Computed values

formula	symmetry	theory	modulus of elasticity in shear [GPa]	Young's modulus [GPa]	Poisson's ratio	ρ_calc [g/cm3]	B [GPa]	universal anisotropy	measured
Sc14ZrTi	Amm2	DFT-r2SCAN	38.5	95.1	0.24	3.28	59.9	0.07	-
Sr3Rh4Pb13	Pm-3n, #223	DFT-r2SCAN	25.5	67.2	0.32	10.6	61.8	0.26	-
TbHg3	P6_3/mmc, #194	DFT-r2SCAN	19.6	53.9	0.37	13.5	70.6	0.41	-
Sr3Ru2O9	P-1, #2	DFT-r2SCAN	26.1	66.4	0.27	5.19	32.8	3.0	-
Ba2Pd6ZnIn	R-3	DFT-r2SCAN	17.5	49.0	0.40	8.19	78.1	3.2	-
La4CuAg3	P4/mmm	DFT-r2SCAN	18.6	50.2	0.35	7.29	54.4	0.20	-
LaNb2Al4	I4/mmm, #139	DFT-r2SCAN	56.7	144	0.27	5.29	104	0.47	-
Rh2O2F3	C2/c, #15	DFT-r2SCAN	61.8	161	0.30	6.37	137	1.3	-
Si3Cl8	F-43c, #219	r2SCAN+rVV10	5.7	14.1	0.23	2.00	8.8	0.08	-
Pb3Si2O7	R-3c	DFT-r2SCAN	14.3	36.9	0.29	6.72	21.8	3.0	density 6840 kg/m³
Pd8ZnAs2	Cm, #8	DFT-r2SCAN	25.7	73.2	0.42	10.5	156	2.5	-
C6H6N2O2	P2_1/c, #14	r2SCAN+rVV10	10.7	27.8	0.30	1.61	22.1	4.5	-
Ba3Mg2Cu2P4	P-3m1, #164	DFT-r2SCAN	40.3	98.4	0.22	4.45	59.1	0.03	-
CaScSi3O8(OH)	P-1, #2	DFT-r2SCAN	53.0	132	0.25	3.02	83.3	1.0	-
SrAu2Zn4	P4_2/mnm, #136	DFT-r2SCAN	18.3	51.2	0.39	9.43	79.2	2.6	-
Nb14PtSn	Cmmm, #65	DFT-r2SCAN	48.0	132	0.38	9.31	181	0.23	-